Computed values

crystal  space group  method  result
Co2Ni4Zn  No. 12  DFT (r2SCAN)  average Bader charge of Co 0.13 e; average Bader charge of Ni -0.13 e; average Bader charge of Zn 0.25 e
Ti2Pt8Si  No. 71  DFT (r2SCAN)  average Bader charge of Ti 1.69 e; average Bader charge of Pt -0.65 e; average Bader charge of Si 1.81 e
K2BiIO6  No. 225  DFT (r2SCAN)  average Bader charge of K 0.86 e; average Bader charge of Bi 2.16 e; average Bader charge of I 3.62 e; average Bader charge of O -1.25 e
La6Pt2AuN  No. 14  DFT (r2SCAN)  average Bader charge of La 1.25 e; average Bader charge of Pt -2.07 e; average Bader charge of Au -1.54 e; average Bader charge of N -1.84 e
CsNaC2  Pbcm  DFT (r2SCAN)  average Bader charge of Cs 0.80 e; average Bader charge of Na 0.84 e; average Bader charge of C -0.82 e
Ca3MgSc3Se8  No. 166  DFT (r2SCAN)  average Bader charge of Ca 1.47 e; average Bader charge of Mg 1.68 e; average Bader charge of Sc 1.77 e; average Bader charge of Se -1.43 e
TiVCu  No. 129  DFT (r2SCAN)  average Bader charge of Ti 1.04 e; average Bader charge of V -0.28 e; average Bader charge of Cu -0.75 e
K3YSc2S6  C2/m  DFT (r2SCAN)  average Bader charge of K 0.80 e; average Bader charge of Y 2.03 e; average Bader charge of Sc 1.90 e; average Bader charge of S -1.38 e